{"formula": "am-InGaZnO4", "case": "O atom (neighbours Ga at 1.85 Å (which has 4 O), Ga at 1.95 Å (5 O), Ga at 2.14 Å (6 O), In at 2.17 Å (6 O)), non-defective cell, melt-quench realization 5, spectrum broadened by 1 eV, photon energies calibrated using the experimental ZnO peak", "xc": "r2SCAN with half a core hole", "remark": "not checked against measurements; a learned potential made the glass", "absolute height of the 1st of 3 peaks in the oxygen K-edge absorption spectrum [Mb]": 1.04, "absolute height of the 2nd of 3 peaks in the oxygen K-edge absorption spectrum [Mb]": 1.12, "O K-edge XANES intensity at the top of peak 3 of 3 (as a cross section) [Mb]": 0.92}